Calculated properties

1. a-SiO$_{2}$ with a surface OH coverage of 4.1 per nm², tris(dimethylamino)silane adsorbed, slab cell with a surface area of 1.45 nm²: rev-vdW-DF2//r2SCAN+rVV10 (remark: not checked against measurements; one patch of a glass that a learned potential made; the slab has a lower form) molecular adsorption energy (negative if bound) -1.20 eV